HSE06 gives BeCu₂SnSe₂S₂ (C2) a computed band-gap energy of 1.54 eV.
PBEsol gives Na₃TlI₄ (Cmmm) a m_h* (harmonic average over directions) of 1.184 m_e, a Voigt–Reuss–Hill shear modulus of 7.97 GPa, an aggregate Young's modulus Y (VRH) of 20.72 GPa, a Poisson's ratio (Voigt–Reuss–Hill average) of 0.299, a longitudinal wave velocity of the polycrystalline aggregate of 2.460 km/s and a polycrystalline shear wave velocity of 1.316 km/s.
rev-vdW-DF2 gives As₃AlN₃Sb (Cm) a computed band-gap energy of 0.00 eV.
PBEsol predicts that W₆IrAl (Pm3̄) has a Poisson's ratio (Voigt–Reuss–Hill average) of 0.305, a longitudinal wave velocity of the polycrystalline aggregate of 5.194 km/s, a polycrystalline shear wave velocity of 2.752 km/s and a Debye temperature from elastic wave velocities of 368.9 K.
PET-MAD-S 1.6 (machine-learned potential) predicts that CaLu₂Au₃ (P4/mmm) has a minimum optical phonon frequency ω_min at the Γ point (imaginary modes negative) of 38.42 cm⁻¹.
PBEsol gives Rb2AcYS4 (P2/m) a polycrystalline shear wave velocity of 2.346 km/s and a Debye temperature from elastic wave velocities of 252.1 K.
r2SCAN predicts that Ta₂V₅ (I4/mmm) has a ρ_calc of 9.932 g/cm3, a mean nearest-neighbour (NN) spacing of 2.636 Å, a lattice parameter a of 3.089 Å, a lattice parameter c of 21.61 Å and a mean bond length between the V site and its 8 nearest neighbours of 2.630 Å.
r2SCAN+D3(BJ) predicts that CsHO (Cmc21) has a computed band-gap energy of 4.49 eV.
HSEsol gives InGaSTe (P3̄m1) (-1.5% biaxial strain in the (0001) plane) a computed band-gap energy of 0.34 eV.
PBEsol gives ordered Sr₂Sb₀.₅As₀.₅ (Cmcm) a Voigt–Reuss–Hill shear modulus of 22.03 GPa, an aggregate Young's modulus Y (VRH) of 53.53 GPa, a maximum zone-centre vibrational frequency of the computational cell of 160.4 cm⁻¹, an E_mix (ref. Sr₂Sb and Sr₂As, both I4/mmm) of 13.52 meV atom⁻¹, a Poisson's ratio (Voigt–Reuss–Hill average) of 0.215 and a longitudinal wave velocity of the polycrystalline aggregate of 3.686 km/s.
r2SCAN+D3(BJ)-ATM gives SrGeN₂O₈ (C2/m) a computed direct band gap of 3.448 eV.
SevenNet-l3i5 (machine-learned potential) predicts that Pb₅ZnS₆ (P3̄m1) (remark: without LO-TO splitting) has a highest optical phonon frequency at Γ of 243 cm⁻¹.